Calculated properties

SnGe2WO8 in #35 by TPSS -> computed bandgap energy 0.00 eV
titanium manganese indium antimonide (Ti3Mn3InSb) in #38, biaxial ε∥ = +2.4%, (001) plane by DFT (PBEsol) (remark: doubtful) -> largest Ti–ligand distance in the first coordination shell 3.170 Å, εzz (z normal to the (001) plane) -1.596 %
Ta4MnS8 in P63/mmc, -1.2% biaxial strain in the (0001) plane by DFT (PBE) -> εzz (z normal to the (0001) plane) 0.515 %
W in #229 by r2SCAN meta-GGA -> density of states within about 0.2 eV of the Fermi energy 0.428 states/eV per atom, average band velocity magnitude at EF 8.501 10⁵ m/s
In5N2Sb3 in #119, biaxial ε∥ = +1.6%, (001) plane by DFT (PBE) -> density of states within about 0.2 eV of the Fermi energy 0.352 states/eV per atom, elastic strain energy 1.664 meV atom⁻¹, avg. in-plane stress (+ = tension) 0.651 GPa
potassium lithium cobalt phosphide (K2LiCoP2) in #72 by DFT (PBE) -> E_form -0.40 eV/atom
HfSiGe2 in #115 by r2SCAN+SOC -> density of states within about 0.2 eV of the Fermi energy 0.302 states/eV per atom, average band velocity magnitude at EF 3.181 10⁵ m/s
NbSi7C8 in #156 by GFN1-xTB (tight binding) -> volume per atom 11.6 A^3/atom
δ′-Ti2N in I41/amd, +1.5% biaxial strain in the (001) plane by PET-MAD-S 1.6 (machine-learned potential) -> elastic strain energy 6.742 meV atom⁻¹, avg. in-plane stress (+ = tension) 5.568 GPa
HfVSi2 in Cmmm by DFT (PBE) -> density of states at the Fermi level 0.528 states/eV per atom, average band velocity magnitude at EF 3.853 10⁵ m/s
HfZr2SnO8 in Pmm2, on the lattice of HfZr2TiO8 by HSE06 hybrid DFT -> computed bandgap energy 4.13 eV
ZrSSe in P-3m1 by PBE+D3(BJ) (remark: doubtful) -> ε(0) 45.6